The reaction O-H* + WCl5 → O-WCl4* + HCl (first ligand exchange) on hydroxylated HfO2 (monoclinic) (-111), 2.3 terminal + 2.3 bridging OH/nm^2 (cell cross-section 1.31 nm² parallel to the surface) was studied in transition-state theory on RPBE//r2SCAN+rVV10 (remark: r2SCAN+rVV10 missed its lab check on barriers; a higher saddle may lie on the way; other bonds change too), where its log10 k_ads→TS (k in s⁻¹) at 100 °C equals -6.1, its log10 k_ads→TS (k in s⁻¹) at 200 °C equals -2.0, its log10 k_ads→TS (k in s⁻¹) at 300 °C equals 0.7 and its log10 k_ads→TS (k in s⁻¹) at 400 °C equals 2.6.

Within transition-state theory on HSE06-D3(BJ)//r2SCAN+rVV10, the reaction C2H4(g) → C2H4* (addition to dangling bonds; one C atom bonds to each site) at two top atoms that face each other across a trough (bare Ge and bare Ge) on otherwise H-covered Si(110) (1.25 nm² cell) (remark: r2SCAN+rVV10 missed its lab check on barriers) is found to have a log10 k_ads→TS (k in s⁻¹) at 800 °C of 11.8 and a log10 k_ads→TS (k in s⁻¹) at 1000 °C of 12.0.

The reaction Co(C5H5)(CO)* → Co(C5H5)* + CO* (further dissociation; following CoCp(CO)2 → Co(C5H5)(CO)* + CO*; the grafted Co is bonded to four Co of the surface) on Co(0001) surface, no adsorbates or surface termination groups (cell cross-section 0.84 nm² parallel to the surface) was studied in transition-state theory on rev-vdW-DF2//r2SCAN+rVV10 (remark: not checked against measurements), where its log10(k/s⁻¹) at 100 °C equals 7.4, its log10(k/s⁻¹) at 200 °C equals 8.8, its log10(k/s⁻¹) at 300 °C equals 9.7 and its log10(k/s⁻¹) at 400 °C equals 10.3.

The reaction O-Sn(iPr)(NMe2)2* + H2O → O-Sn(iPr)(NMe2)(OH)* + HNMe2 (co-reactant's ligand exchange; following O-H* + Sn(iPr)(NMe2)3 → O-Sn(iPr)(NMe2)2* + HNMe2; the grafted Sn is bonded to one O of the surface) on hydroxylated rutile SnO2(110), with 4.7 terminal OH and 4.7 bridging OH per nm² (1.29 nm² cell) was studied in transition-state theory on HSE06-D3(BJ)//r2SCAN+rVV10 (remark: r2SCAN+rVV10 missed its lab check on barriers; a lower path may exist; sensitive to the slab's thickness), where its log10 k_ads→TS (k in s⁻¹) at 300 °C equals 8.4 and its log10 k_ads→TS (k in s⁻¹) at 400 °C equals 9.0.

Within transition-state theory on r2SCAN+rVV10, the reaction N-Zr(C5H5)(NH2)(NMe2)* + NH3 → N-Zr(C5H5)(NH2)2* + HNMe2 (co-reactant's ligand exchange; following N-H* + ZrCp(NMe2)3 → N-Zr(C5H5)(NMe2)2* + HNMe2 and then N-Zr(C5H5)(NMe2)2* + NH3 → N-Zr(C5H5)(NH2)(NMe2)* + HNMe2; the grafted Zr is bonded to one NH of the surface) on (0001) face of β-Si3N4 bearing 6.0 NH2 and 6.0 NH per 100 Å² (calculated in a cell of 1.50 square nanometers) (remark: this method missed its lab check on barriers) is found to have a log10 surface reaction rate constant (s⁻¹, from the adsorbed state, 300 °C) of 5.4 and a log10 surface reaction rate constant (s⁻¹, from the adsorbed state, 400 °C) of 6.5.

The reaction GeH3SiH3(g) → GeH2SiH3* + H* (dissociative adsorption) at the two atoms of one dimer (bare Si and bare Si) on otherwise H-terminated Si(001)-(2×1) (calculated in a cell of 2.36 square nanometers) was studied in transition-state theory on HSE06-D3(BJ)//r2SCAN+rVV10 with a ωB97M-V cluster correction (remark: r2SCAN+rVV10 missed its lab check on barriers), where its log10 surface reaction rate constant (s⁻¹, from the adsorbed state, 800 °C) equals 10.9 and its log10 surface reaction rate constant (s⁻¹, from the adsorbed state, 1000 °C) equals 11.2.

Within transition-state theory on HSE06-D3(BJ)//r2SCAN+rVV10, the reaction C2H5* + H* → C2H6(g) (recombinative desorption) at two bonded surface atoms (In-C2H5 and P-H) on otherwise clean 2×2 reconstruction of the InP(111)A face (cell cross-section 1.80 nm² parallel to the surface) (remark: r2SCAN+rVV10 missed its lab check on barriers; a higher saddle may lie on the way) is found to have a log10(k/s⁻¹) at 400 °C of 0.8, a log10(k/s⁻¹) at 550 °C of 3.0 and a log10(k/s⁻¹) at 700 °C of 4.6.

The reaction O-H* + AlMe3 → O-AlMe2* + CH4 (first ligand exchange) on a-Al2O3 surface, OH coverage 7.2 nm⁻² (cell cross-section 1.11 nm² parallel to the surface) was studied in transition-state theory on ωB97M-V//r2SCAN+rVV10 (remark: r2SCAN+rVV10 missed its lab check on barriers; one patch of a glass that a learned potential made), where its log10 k_ads→TS (k in s⁻¹) at 100 °C equals 7.3, its log10 k_ads→TS (k in s⁻¹) at 200 °C equals 8.5, its log10 k_ads→TS (k in s⁻¹) at 300 °C equals 9.2 and its log10 k_ads→TS (k in s⁻¹) at 400 °C equals 9.7.

Within transition-state theory on r2SCAN+rVV10, the reaction Cl* + H* → HCl(g) (recombinative desorption) at a threefold atom at the trench's edge and the dimer atom that it bears (In-Cl and As-H) on otherwise clean (001) surface of InAs in the β2(2×4) structure (cell cross-section 2.96 nm² parallel to the surface) (remark: this method missed its lab check on barriers; the products lie above the transition state) is found to have a log10(k/s⁻¹) at 400 °C of 5.4, a log10(k/s⁻¹) at 550 °C of 6.8 and a log10(k/s⁻¹) at 700 °C of 7.8.

Within transition-state theory on ωB97M-V//r2SCAN+rVV10, the ligand transfer O* + POCl3 → O-POCl2* + Cl*, which hands Cl to a top In atom (originally bonded to 5 O) on adsorbate-free In2O3(111) (bixbyite) (simulation cell with a 1.78 nm² cross-section parallel to the surface) (remark: not checked against measurements; the ligand ends on another atom) is found to have a common logarithm of k in s⁻¹ from the starting state of the path, 150 °C of 8.1, a common logarithm of k in s⁻¹ from the starting state of the path, 250 °C of 8.9 and a common logarithm of k in s⁻¹ from the starting state of the path, 350 °C of 9.4.

The ligand transfer O* + Hacac → O-H* + acac*, which hands acac to a top Sc atom (originally bonded to 5 O) on adsorbate-free Sc2O3(111) (bixbyite) (simulation cell with a 1.67 nm² cross-section parallel to the surface) was studied in transition-state theory on rev-vdW-DF2//r2SCAN+rVV10 (remark: not checked against measurements; a lower path may exist), where its log10 k_ads→TS (s⁻¹) at 150 °C, adsorbed state as reactant equals 11.9 and its log10 k_ads→TS (s⁻¹) at 250 °C, adsorbed state as reactant equals 12.1.

The ligand transfer F* + AlCl3 → Cl* + AlFCl2, which hands Cl to the added Zr atom (originally bonded to 6 F) on β-ZrF4(100) with one added ZrF4 unit (1.54 nm² cell) was studied in transition-state theory on HSE06-D3(BJ)//r2SCAN+rVV10 (remark: r2SCAN+rVV10 missed its lab check on barriers; a lower path may exist; the products lie above the transition state), where its log10 k_ads→TS (s⁻¹) at 150 °C, adsorbed state as reactant equals 1.9, its log10 k_ads→TS (s⁻¹) at 250 °C, adsorbed state as reactant equals 3.7 and its log10 k_ads→TS (s⁻¹) at 350 °C, adsorbed state as reactant equals 5.0.

Within transition-state theory on rev-vdW-DF2//r2SCAN+rVV10, the etch step (*Ge)2(*GeBr)GeBr + H2O(g) + H2O(g) → (*Ge)2(*GeBr)Ge(OH) + HBr(g) + H2O(g) (H2O replacing Br, with a second H2O as the proton's relay) on (2×1)-reconstructed Ge(100) surface with each dimer atom capped by a single Br (computational cell spanning 1.28 nm² in the surface plane) (remark: r2SCAN+rVV10 missed its lab check on barriers; the products lie above the transition state; the saddle may be that of another motion) is found to have a log10 of the elementary-step rate constant in s⁻¹ from the adsorbed state at T = 25 °C of -5.1, a log10 of the elementary-step rate constant in s⁻¹ from the adsorbed state at T = 250 °C of 1.8 and a log10 of the elementary-step rate constant in s⁻¹ from the adsorbed state at T = 600 °C of 5.4.

The reaction H* + H* → H2(g) (recombinative desorption) at two bonded surface atoms (Al-H and As-H) on otherwise clean AlAs(110) (1.36 nm² cell) was studied in transition-state theory on HSE06-D3(BJ)//r2SCAN+rVV10 (remark: r2SCAN+rVV10 missed its lab check on barriers; a higher saddle may lie on the way), where its log10 of the barrier-crossing rate constant (k in s⁻¹) at 400 °C equals 4.1, its log10 of the barrier-crossing rate constant (k in s⁻¹) at 550 °C equals 5.7 and its log10 of the barrier-crossing rate constant (k in s⁻¹) at 700 °C equals 6.9.

The ligand transfer F* + BI3 → I* + BFI2, which hands I to a top Zn atom (originally bonded to 4 F and 1 O) on F-terminated wurtzite ZnO(10-10) with 11.9 F/nm² (simulation cell with a 1.34 nm² cross-section parallel to the surface) was studied in transition-state theory on rev-vdW-DF2//r2SCAN+rVV10 (remark: r2SCAN+rVV10 missed its lab check on barriers; a higher saddle may lie on the way; the products lie above the transition state; the surface is metastable, as it has a lower form), where its log10 k_ads→TS (s⁻¹) at 150 °C, adsorbed state as reactant equals 10.9, its log10 k_ads→TS (s⁻¹) at 250 °C, adsorbed state as reactant equals 11.3 and its log10 k_ads→TS (s⁻¹) at 350 °C, adsorbed state as reactant equals 11.6.

Within transition-state theory on RPBE//r2SCAN+rVV10, the reaction O-H* + O-SnMe(NMe2)2* → (O)2SnMe(NMe2)* + HNMe2 (later ligand exchange; following O-H* + SnMe(NMe2)3 → O-SnMe(NMe2)2* + HNMe2; the grafted Sn is bonded to one O of the surface) on amorphous SiO2 with 4.1 OH per nm² (1.45 nm² cell) (remark: r2SCAN+rVV10 missed its lab check on barriers; a higher saddle may lie on the way; one patch of a glass that a learned potential made) is found to have a log10 of the barrier-crossing rate constant (k in s⁻¹) at 100 °C of 10.0, a log10 of the barrier-crossing rate constant (k in s⁻¹) at 200 °C of 10.4, a log10 of the barrier-crossing rate constant (k in s⁻¹) at 300 °C of 10.7 and a log10 of the barrier-crossing rate constant (k in s⁻¹) at 400 °C of 10.9.